Simulation summary

With r2SCAN shifted to the HSE06 gap, we obtain for cubic Cs2YPuO6 [No. 225] a direct optical absorption onset E_onset at 10 μm⁻¹ of 2.97 eV, a coefficient of direct absorption for 589 nm light of 0.00 per μm and an ideal solar cell efficiency for a 0.5 μm thick absorber with direct absorption only of 5.5 %. Calculations on tetragonal Rb2TiMoN4 [No. 82] with HSE06 hybrid DFT yield a calculated band gap of 2.3 eV. Calculations on monoclinic Ca2MgSi2 [No. 12] with r2SCAN meta-GGA yield a density of electronic states at εF of 0.21 per eV per atom. With r2SCAN meta-GGA, we obtain for tetragonal Pd3ZnAl2 [No. 123] a density of electronic states at εF of 0.33 per eV per atom.